Simulation summary

We ran PET-OMat-S+D3(BJ) (machine-learned potential) on YSc4AlN6 (C2/m) and found that its enthalpy of formation is -1.86 eV atom⁻¹.

When Br4 Cl1 Cs2 In1 (I4mm, no. 107) is calculated with PET-OMat-S+D3(BJ) (machine-learned potential), the enthalpy of formation is -1.68 eV atom⁻¹.

We ran DFT-r2SCAN on ZnSnPBi (Cc) and found that its enthalpy of formation is -0.09 eV atom⁻¹.

We ran WC on Ag1 Ni1 Zr4 (P4/mcc, no. 124) (remark: doubtful: it includes the strain energy of another functional's geometry) and found that its enthalpy of formation is -0.17 eV atom⁻¹.